Simulation summary

According to r2SCAN+SOC, a (1 1 0) slab of Ta₈Ru (space group I4/mmm) (slab thickness = 6.9 Å) (remark: doubtful: it includes the strain energy of another functional's geometry) has a γ_surf of 2.83 J/m².

According to r2SCAN, the (10-10) surface of ThNF (space group R-3m) (3.4 Å film) has a γ_surf of 1.34 J/m².